formula & symmetry & method & length of lattice vector a [Å] & unit-cell edge length c [Å] \\
\hline
Cd6HgS6Se & R3m & DFT (PBEsol) & 4.150 & 71.12 \\